DFT results

one Co adatom on 0.25 ML S/Pt(111); r2SCAN+rVV10 (remark: the added element's arrangement is assumed); nearest-neighbor Pt distance at the saddle point of the minimum-barrier hop 2.37 Å; height h at the TS of the most favorable hop, above the top atom of the clean surface 0.36 Å; Bader charge at the transition state for the most favourable hop 0.69 e; magnitude of the adatom's Hirshfeld spin moment at the transition state of the lowest-barrier hop 2.23 Bohr magnetons